Computed values

## Ba2La2O2SeS2 in C2/m
DFT-r2SCAN results
average distance from S to its 5 nearest neighbors: 3.193 angstrom
average distance from Se to its 5 nearest neighbors: 3.114 angstrom